First-principles data

compound	symmetry	case	functional	remark	result
the gas-phase ion-pair formation e⁻ + IrF3Cl → IrF3⁺ + Cl⁻ + e⁻	-	-	ωB97M-V//ωB97X-D3(BJ)	not checked against measurements; includes a large, rough spin-orbit shift; a ground state's spin is unsure	thermochemical threshold energy at 0 K 10.03 eV
fluorosilicate glass (SiOF) with 7% F (modelled as Si36F8O68)	-	one Cl2 molecule	r²SCAN on r²SCAN+rVV10 geometries	not checked against measurements; the glass is a bond-switching model	solution energy at the lowest site (from the free gas, negative if bound, median over 5 cells) -0.11 eV
CuAu-ordered Ga₀.₅Al₀.₅As	P4̄m2	substitutional B impurity at the Al site, alloy with ordered site occupancies	HSE06	-	only stable charge 0.00 e
AlN (aluminum nitride)	-	vacancy on the Al sublattice, charge -1, spin 1, about Cs symmetry, nucleus: Al with 4 N at 1.87 to 1.93 Å, 1.87 Å from the atom with the most spin, mean of 2 alike	PBEsol on HSE06 geometries	-	quadrupole coupling eQVzz/h of ²⁷Al 6.16 MHz; net spin on the atom (in its Voronoi cell) 0.000 electrons
the asymmetric 91° grain boundary (9 -1 2)/(0 1 -5) in C11b WSi2	-	-	r²SCAN	not checked against measurements; a lower structure may exist	grain boundary energy 2.27 J/m²
bare CoSi2(111), ending in a Si-Co-Si trilayer	-	surface Co atom (bonded to 7 Si, and to Zr of the adsorbate; 0.6 Å below the adsorbate-free surface's top heavy atom; one of 3 alike) beside intact adsorbed Zr(NMe2)4, coverage 0.91 per nm²	r²SCAN ΔSCF on r²SCAN+rVV10 geometries	its lab check passed, but had no case like this	core-level Co 2p3/2 binding-energy shift (relative to the substrate's own line) -0.16 eV; initial-state part of the Co 2p3/2 shift (relative to the substrate's own line) -0.07 eV; final-state (screening) part of the Co 2p3/2 shift (relative to the substrate's own line) -0.09 eV
asymmetric 40.5° grain boundary (5 -14 3)/(-5 -13 6) (Σ23) in CsCl-type ScAl	-	-	r²SCAN	not checked against measurements; may depend on the cell's size	grain boundary energy 0.73 J/m²
decomposition of chemisorbed or physisorbed SiCl₃F to surface-bound SiCl₂F and Cl on Ni/Si-terminated NiSi(111)	-	-	harmonic transition-state theory on r²SCAN+rVV10//rev-vdW-DF2	the same calculation in rev-vdW-DF2 missed its lab check on barriers	log10 of the forward rate constant in s⁻¹ (200 °C) 5.7; log10 of the forward rate constant in s⁻¹ (300 °C) 6.9; log10 of the forward rate constant in s⁻¹ (400 °C) 7.7; log10 of the backward rate constant in s⁻¹ (300 °C, per site at unit coverages) -6.8; log10 of the reaction probability per collision from the gas (300 °C) -5.9
[LaCl₂(H₂O)₇]+ (solvent: water)	-	capped square antiprismatic, singlet	ωB97M-V/SMD//B3LYP-D4 with no outer waters	-	HOMO energy -10.064 eV; LUMO energy (may be a diffuse state) 0.326 eV; continuum solvation energy -383.6 kJ/mol; dipole moment (about the center of mass) 5.72 D
RuF₅(ads) on Ru(0001)	-	-	rev-vdW-DF2	this method missed its lab check	adsorption energy (negative if bound) -4.43 eV; formation energy (against Ru(s), HF(g) and H2(g)) -0.03 eV
Ruddlesden-Popper Ba3Ti2O7	-	stress-free, space group Fmm2, the ideal Ruddlesden-Popper cell's axes a ≤ b	LDA	the same calculation in PBEsol on the r2SCAN+rVV10 structure missed its lab check	optical permittivity along a 5.75; optical permittivity along b 5.75; optical permittivity along c 5.50
methylated amorphous SiO₂ with 2.8 Si-CH₃/nm² and 1.4 OH/nm² (model of SiOCH)	-	reaction O-H* + HfCp(NMe2)3 → O-Hf(NMe2)3* + CpH (HfCp(NMe2)3 = (cyclopentadienyl)tris(dimethylamido)hafnium), 1.45 nm² periodic slab, gas held at 10 Pa	transition-state theory on rev-vdW-DF2//r²SCAN+rVV10	this method missed its lab check on sticking probabilities; one patch of a glass that a learned potential made; the slab may have a lower form; with estimated vibrations	log10 of the net rate per site in s⁻¹, ignoring competing reactions (150 °C) -5.7; log10 of the net rate per site in s⁻¹, ignoring competing reactions (250 °C) -5.3; log10 of the net rate per site in s⁻¹, ignoring competing reactions (350 °C) -4.9; log10 of the net rate per site in s⁻¹, ignoring competing reactions (450 °C) -4.7